Crystal & Symmetry & System & Functional & Result \\
\hline
Co$_{4}$Al$_{2}$InGe & Pmmm, No. 47 & - & PBEsol+DMFT & largest lasting magnetic moment of any d shell in the paramagnetic regime 0.387 μB; maximum instantaneous local moment of a d shell 1.365 μB; quasiparticle mass enhancement 1/Z 1.636 \\
L21 Co$_{2}$MnGa & - & +3% uniaxial strain along [111] & PBEsol+DMFT & largest lasting magnetic moment of any d shell in the paramagnetic regime 3.332 μB; maximum instantaneous local moment of a d shell 3.536 μB \\
Fe3Ir4Ga & P4/mmm & - & PBEsol+DMFT & largest lasting magnetic moment of any d shell in the paramagnetic regime 2.861 μB; maximum instantaneous local moment of a d shell 3.018 μB \\
CaCo2SiGe & I4mm & - & PBEsol+DMFT & largest lasting magnetic moment of any d shell in the paramagnetic regime 0.092 μB; maximum instantaneous local moment of a d shell 1.368 μB; quasiparticle mass enhancement 1/Z 1.244 \\
ScTiW & Imma & - & PBEsol+DMFT & largest lasting magnetic moment of any d shell in the paramagnetic regime 0.298 μB; maximum instantaneous local moment of a d shell 1.654 μB; quasiparticle mass enhancement 1/Z 1.102 \\
Ti2Au & I4/mmm & - & PBEsol+DMFT & largest lasting magnetic moment of any d shell in the paramagnetic regime 0.092 μB; maximum instantaneous local moment of a d shell 1.663 μB; quasiparticle mass enhancement 1/Z 1.166 \\
titanium aluminide & Pmma, No. 51 & - & PBEsol+DMFT & largest lasting magnetic moment of any d shell in the paramagnetic regime 0.291 μB; maximum instantaneous local moment of a d shell 1.680 μB; quasiparticle mass enhancement 1/Z 1.281 \\
Na$_{2}$TiTeO$_{6}$ & R3, No. 146 & - & PBEsol+DMFT & largest lasting magnetic moment of any d shell in the paramagnetic regime 0.000 μB; maximum instantaneous local moment of a d shell 1.150 μB \\